{"compound": "SrVReO6", "space_group": "P4/nmm", "method": "r2SCAN+U", "formation enthalpy [eV/atom]": -2.46}
{"compound": "Ca2FeO3Cl", "space_group": "P4/nmm", "method": "r2SCAN+U", "maximum spin polarization of the current over all directions [%]": 0.0, "largest altermagnetic band splitting [eV]": 0.00, "average altermagnetic spin splitting [eV]": 0.000}
{"compound": "LiMn2O2F3", "space_group": "Cmcm, No. 63", "method": "r2SCAN+U", "average volume per atom [Å3/atom]": 11.7}
{"compound": "Pb2Mn3(HPO4)2(PO4)2", "space_group": "P2_1/c, No. 14", "method": "DFT (r2SCAN)", "magnetic moment [μB per atom]": 0.00}